First-principles data

[r²SCAN] amorphous In-Ga mixed oxide with a molar In-to-Ga ratio of 2:1, O atom (of those within 4 Å) whose 1s level changes most at an O vacancy holding one H (charge +1) (remark: such values missed their lab check; a learned potential made the glass; some sites aren't minima in HSE06; some sites include a lasting rearrangement of the glass): site-averaged magnitude of C_Q for ¹⁷O (24 sites) = 3.67 MHz, smallest absolute ¹⁷O quadrupole coupling constant C_Q among 24 sites = 1.34 MHz, highest absolute value of C_Q(¹⁷O) across 24 sites = 6.04 MHz, spread (1 s.d.) in the absolute value of the nuclear quadrupole coupling constant C_Q of ¹⁷O among 24 sites = 1.39 MHz, mean magnitude of the ¹⁷O quadrupolar coupling constant C_Q over the 5 sites coordinated by 2 In and 1 Ga = 5.09 MHz, mean magnitude of the ¹⁷O quadrupolar coupling constant C_Q over the 3 sites coordinated by 2 In and 2 Ga = 2.74 MHz
[r²SCAN] amorphous-phase InGaZnO4, O atom (of those within 4 Å) whose 1s level changes most at an O vacancy (charge +2) (remark: such values missed their lab check; a learned potential made the glass; some sites include a lasting rearrangement of the glass): site-averaged magnitude of C_Q for ¹⁷O (71 sites) = 3.71 MHz, smallest absolute ¹⁷O quadrupole coupling constant C_Q among 71 sites = 0.98 MHz, highest absolute value of C_Q(¹⁷O) across 71 sites = 6.93 MHz, spread (1 s.d.) in the absolute value of the nuclear quadrupole coupling constant C_Q of ¹⁷O among 71 sites = 1.45 MHz, mean magnitude of the ¹⁷O quadrupolar coupling constant C_Q over the 5 sites coordinated by 2 In and 1 Ga = 4.79 MHz
[LAK on r²SCAN geometries] amorphous indium gallium zinc oxide with an atomic ratio of In:Ga:Zn = 1:3:6, O atom (of those within 4 Å) whose 1s level changes most at an O vacancy holding one H (charge +1) (remark: such values missed their lab check; a learned potential made the glass; some sites include a lasting rearrangement of the glass): site-averaged magnitude of C_Q for ¹⁷O (24 sites) = 3.59 MHz, smallest absolute ¹⁷O quadrupole coupling constant C_Q among 24 sites = 1.73 MHz, highest absolute value of C_Q(¹⁷O) across 24 sites = 5.47 MHz, spread (1 s.d.) in the absolute value of the nuclear quadrupole coupling constant C_Q of ¹⁷O among 24 sites = 1.22 MHz, mean magnitude of the ¹⁷O quadrupolar coupling constant C_Q over the 4 sites coordinated by 2 Ga and 1 Zn = 4.56 MHz, mean magnitude of the ¹⁷O quadrupolar coupling constant C_Q over the 5 sites coordinated by 1 Ga and 2 Zn = 4.61 MHz
[r²SCAN] amorphous In-Ga-Zn oxide (In:Ga:Zn = 1:1:2), O atom (of those within 4 Å) whose 1s level changes most at an O vacancy (charge 0) (remark: such values missed their lab check; a learned potential made the glass; some sites may ionize in a larger cell; some sites aren't minima in HSE06; some sites include a lasting rearrangement of the glass): average of abs(C_Q) for oxygen-17 over the 3 sites where it is bound to 1 In, 1 Ga and 1 Zn = 5.08 MHz, average of abs(C_Q) for oxygen-17 over the 7 sites where it is bound to 1 In, 1 Ga and 2 Zn = 2.87 MHz
[HSE06 on r²SCAN geometries] amorphous In-Zn mixed oxide with a molar In-to-Zn ratio of 1:5, O atom (of those within 4 Å) whose 1s level changes most at an O vacancy (charge +2) (remark: such values missed their lab check; a learned potential made the glass; some sites aren't minima in HSE06; some sites include a lasting rearrangement of the glass): average of abs(C_Q) for oxygen-17 over the 9 sites where it is bound to 4 Zn = 2.12 MHz
[r²SCAN] amorphous In-Zn oxide (In:Zn = 5:1), O atom (of those within 4 Å) whose 1s level changes most at interstitial H (charge -1) (remark: such values missed their lab check; a learned potential made the glass; some sites aren't minima in HSE06; some sites include a lasting rearrangement of the glass; most sites probably have a lower form): site-averaged magnitude of C_Q for ¹⁷O (30 sites) = 3.35 MHz, smallest absolute ¹⁷O quadrupole coupling constant C_Q among 30 sites = 1.50 MHz, highest absolute value of C_Q(¹⁷O) across 30 sites = 5.80 MHz, spread (1 s.d.) in the absolute value of the nuclear quadrupole coupling constant C_Q of ¹⁷O among 30 sites = 1.30 MHz, average of abs(C_Q) for oxygen-17 over the 11 sites where it is bound to 3 In = 4.31 MHz, mean magnitude of the ¹⁷O quadrupolar coupling constant C_Q over the 9 sites coordinated by 3 In and 1 Zn = 2.63 MHz